Formula, Space group, System, Theory, Remark, Integrated spin magnetization in the atom's Voronoi volume [electrons]
ferroelectric orthorhombic hafnium oxide, -, "Si-Y pair (Si_{Hf}–Y_{Hf}), charge 0, spin 1/2, about C1 symmetry, nucleus: Hf with 7 O at 2.08 to 2.34 Å, 3.38 Å from the atom with the most spin", PBEsol on HSE06 geometries, "a lower, rearranged state exists; the electron may be partly the host's own", -0.001
4H-silicon carbide, "P6₃mc, #186", "Ir in an interstitial position, 4H polytype, charge +2, spin 1/2, about Cs symmetry, nucleus: Si with 4 C at 1.85 to 1.94 Å, 2.68 Å from the atom with the most spin", PBEsol on HSE06 geometries, this charge is never the stable one; sensitive to the k-mesh, 0.009